1. Ti₂TaRu₄Al intermetallic (R3m): LAK density of states within about 0.4 eV of the Fermi energy 0.097 states/eV per atom
2. titanium indium oxide Ti₃InO (Cmcm), neutral V_Ti (15-fold site), 30-atom host supercell: r2SCAN+D3(BJ)-ATM density of states within about 0.4 eV of the Fermi energy 0.611 states/eV per atom
3. In2Ga4Te5Se, neutral Te vacancy (site 5 of 5) in a sheet, 36-atom cell: DFT (LDA) (remark: doubtful) electron affinity (EA) 4.08 eV
4. ε-InSe (P-6m2), Al substituting for In (site 2 of 2), 1 in 16: r2SCAN+D3(BJ) unit-cell edge length a 4.004 Å, c-axis lattice parameter 16.86 Å, average distance from the dopant site to its 4 nearest neighbors 2.508 Å, relative change in volume per atom -1.040 %
5. Ag4Al5 (I4/mmm), (100) surface, 17.1 Å film: DFT-r2SCAN surface energy σ 0.87 J m-2
6. Zr₆GaBi intermetallic (Pm-3), Y_Zr, substituted fraction x = 1/24: DFT-r2SCAN unit-cell edge length a 5.620 Å, average distance from the dopant site to its 14 nearest neighbors 3.316 Å, relative change in volume per atom 1.053 %
7. Zr₆FeGa₂ intermetallic (P-62m), Ge_Ga, substituted fraction x = 1/6: DFT-PBEsol energy of substitution -0.72 eV
8. molybdenum vanadium rhenium sulfide Mo₂VReS₈ (Imm2): r2SCAN+D3(BJ) electron effective mass m* 0.72 m_e
9. FrNa₂AsS₄(100) slab (I-42m), film thickness 14.4 Å: SCAN+rVV10 (remark: doubtful: it includes the strain energy of another functional's geometry) surface energy σ 0.34 J m-2
10. hafnium aluminum nitride Hf₃AlN (Cmcm): r2SCAN+rVV10 density of states within about 0.4 eV of the Fermi energy 0.459 states/eV per atom
11. zirconium palladium oxide ZrPd₂O₆ (P-31m): DFT-HSE06 ΔEf -1.33 eV per atom
12. AlB₃As₄(11-20) slab (R3m), film thickness 8.7 Å: DFT-r2SCAN surface energy σ 0.89 J m-2
13. Ag₃TaSe₂Te₂ (Cmm2), neutral V_Ta, 32-atom host supercell: DFT (LDA) (remark: doubtful: the moment doesn't fit the electron count, so bands are partly filled on this k-mesh) total spin magnetic moment of the cell 1.44 Bohr magnetons, maximum atom-resolved spin moment 0.181 Bohr magnetons
14. Si₂GeC₃ (Cm): DFT-r2SCAN electron effective mass m* 0.46 m_e
15. Na₂LaSbTe₂S₂ (P2/m): DFT-r2SCAN G_VRH 20.97 GPa, VRH Young's modulus 52.04 GPa, ν_VRH 0.241, longitudinal wave velocity of the polycrystalline aggregate 3.725 km s⁻¹, transverse sound velocity vt of the polycrystalline aggregate 2.176 km s⁻¹, Debye temperature from elastic constants 233.0 K
16. aluminum indium gallium selenide AlIn₄GaSe₆ (Cm): HSE06+D3 mixing energy relative to In₅GaSe₆ and Al₅GaSe₆ in the Cm structure 0.038 meV atom⁻¹